According to HSE06, monoclinic Rb2CaZn2SeS3 (No. 8) has a nearest-neighbor distance averaged over Se atoms of 2.520 Å and a nearest-neighbor distance averaged over S atoms of 2.333 Å.